First-principles data

Within DFT (PBEsol), Ir₆Cu₃MgZn₂ (Cmm2) (remark: doubtful: it relaxed to a cell whose proportions differ from the given one's by over 8%) is found to have a density of states within about 0.4 eV of the Fermi energy of 0.716 states/eV per atom, a modulus of rigidity (Hill average) of 98.08 GPa, an isotropic Young's modulus in the Voigt–Reuss–Hill (VRH) scheme of 252.8 GPa, a Γ-point frequency of the computational cell's topmost phonon branch of 311.8 1/cm, a formation energy referenced to the P4mm phases of Ir₂CuZn and Ir₂CuMg of -7.785 meV atom⁻¹ and a Poisson's ratio (Hill) of 0.288. Ta2IrPtCu2Al2 (P-4m2) was studied in DFT (PBEsol), where its lowest zone-center optical phonon frequency (negative if imaginary) equals -28.53 1/cm. Within HSE06 hybrid DFT, Ba₂LuAgO₄ (P4/mmm) (at the lattice parameters of Ba₂ScAgO₄) is found to have a calculated minimum direct energy gap of 2.933 eV. Within MACE-MPA-0 (machine-learned potential), NbW₃Si₈ (Pmmm) (remark: without LO-TO splitting) is found to have a highest Γ-point phonon frequency of 405 1/cm. ScHf4Ti (Amm2) (-2.4% biaxial strain in the (100) plane) was studied in r2SCAN meta-GGA, where its average volume per atom equals 21 Å3/atom. Within PET-MAD-S 1.6 (machine-learned potential), ordered In₀.₂₅Ga₀.₂₅Al₀.₅P (P-4m2) is found to have a Tr(κL)/3 at 300 K of 28.58 W m-1 K-1, a κL (⊥ c, 300 K) of 33.46 W m-1 K-1, a κL along the c axis at 300 K of 18.83 W m-1 K-1 and an average lattice thermal conductivity of the isotopically pure crystal at 300 K of 28.94 W m-1 K-1. Within DFT (PBEsol), AgAu₅Zn₂ (I4/mmm) (remark: without LO-TO splitting) is found to have a highest Γ-point phonon frequency of 187 1/cm. Within DD-RSH-CAM, Cs3Ag3As2 (R-3m) (on the lattice of Cs3Ag3P2) is found to have a calculated VBM–CBM gap of 2.3 eV. Within DFT (PBEsol), Ba₄AuGa (P4/mmm) is found to have a c44 of 7.83 GPa, a Drude plasma energy ħω_p averaged over directions of 2.994 eV, an ab-plane unscreened plasma frequency of 3.398 eV, a ħω_p,c of 1.949 eV, a direction-averaged resistivity scaling figure of merit (ρ0λ) of 19.44 10⁻¹⁶ Ω m² and a (ρλ)_ab of 15.59 10⁻¹⁶ Ω m². Within MACE-MPA-0 (machine-learned potential), NbPd₄ (I4/m) is found to have a formation enthalpy of -0.4 eV atom⁻¹. InPO₂S₂ (P1) was studied in EV93 (remark: doubtful), where its effective mass of electrons equals 0.65 m0. ordered CdGeP₀.₅Sb₀.₅As (C2) was studied in DFT (PBEsol), where its B0 equals 59 GPa. Within HSE06 hybrid DFT, CaTiN₂ (P4/nmm) (at the lattice parameters of CaHfN₂) is found to have a calculated minimum direct energy gap of 2.064 eV. B3GaP4 (P3m1) was studied in DFT (PBEsol), where its Debye characteristic temperature from elastic data equals 724.3 K. Within HSE06 hybrid DFT, NiPd₃Ag (C2/c) is found to have a calculated VBM–CBM gap of 0.0 eV. Within r2SCAN meta-GGA, Co2NiAl (P4/mmm) (remark: without LO-TO splitting) is found to have a highest Γ-point phonon frequency of 354 1/cm.